Simulation summary

Within PBEsol, the (010) surface of Fe5As (space group Cmmm) (5.9 Å film) is found to have a net spin moment of 1.82 μB per atom.

A freestanding sheet of monoclinic NbMoS₃Se (space group Cm, monoclinic) (1-layer) was studied in r2SCAN+D3(BJ), where its net spin moment equals 0.00 μB per atom.

The (111) surface of L12 PtNi3 (space group Pm-3m) (8.3 Å film) was studied in r2SCAN (remark: doubtful), where its net spin moment equals 0.74 μB per atom.

Within PBEsol, tetragonal Co₃NiCu₃ (space group I4mm, tetragonal) is found to have a net spin moment of 0.73 μB per atom.

The (11-20) surface of AgMnSe2 (space group R3m) (7.3 Å film) was studied in LDA (remark: not the ground state), where its net spin moment equals 1.00 μB per atom.

Within HSE06, MnBiSe2Br (space group Pnma) (remark: not the ground state) is found to have a net spin moment of 1.00 μB per atom.

The (110) face of tetragonal Pd₃NiCu₂ (space group P4/mmm, tetragonal) (6.2 Å thick layer) was studied in rev-vdW-DF2+SOC, where its net spin moment equals 0.26 μB per atom.

trigonal RbCoBiCl₆ (space group P312, trigonal) was studied in LDA, where its net spin moment equals 0.33 μB per atom.

Within TASK, the (110) surface of CrAl (space group Imma) (6.1 Å film) (remark: doubtful) is found to have a net spin moment of 1.02 μB per atom.

Within MS1, monoclinic Fe₃Si₄ (space group C2/m, monoclinic) is found to have a net spin moment of 0.69 μB per atom.

Within r2SCAN, a slab cut parallel to the (100) plane of Fe₂Co₃Ni₂ (~8 Å thick, indexed on the ordered crystal's axes) is found to have a net spin moment of 1.84 μB per atom.

Within BEEF-vdW, a slab cut parallel to the (100) plane of CuNiO₂ (thickness: approx. 7 Å, indexing: ordered cell, substitution: Ag for outermost Cu) is found to have a net spin moment of 0.09 μB per atom.

Within HSE06, the (010) face of orthorhombic Fe₂CoNi₃ (space group Cmmm, orthorhombic) (10.4 Å thick layer) is found to have a net spin moment of 1.81 μB per atom.

The (11-20) surface of IrCo2Pt (space group R-3m) (4.0 Å film) was studied in HSE06, where its net spin moment equals 1.41 μB per atom.

The (101̄0) face of trigonal Li₃CeBi₂ (space group P3̄m1, trigonal) (12.1 Å thick layer) was studied in HSEsol, where its net spin moment equals 0.17 μB per atom.

monoclinic VPt₂S₄Te₂ (space group C2/m, monoclinic) was studied in LDA, where its net spin moment equals 0.15 μB per atom.